Simulation summary

At the DD-RSH-CAM level, vanadium replacing W in tungstenite (WS$_{2}$) in P6$_{3}$/mmc shows a distance from the V atom to its nearest neighbour, S (charge 0) of 2.34 Å, a displacement of the V atom from the lattice site (charge 0) of 0.00 Å, a distance from the V atom to its nearest neighbour, S (charge -1) of 2.33 Å and a displacement of the V atom from the lattice site (charge -1) of 0.00 Å.